ZrCp(NMe2)3 adsorbed on bare CoSi2(111), ending in a Si-Co-Si trilayer (coverage 0.91 per nm², intact) was studied in vdW-DF2, where its shortest bond from adsorbate N to surface Si equals 1.92 Å.